Formula, Space group, Method, Formation energy [eV atom⁻¹]
rhombohedral Al1 Sb1 Se1 Zn1, "R3m, no. 160", r2SCAN+rVV10, -0.50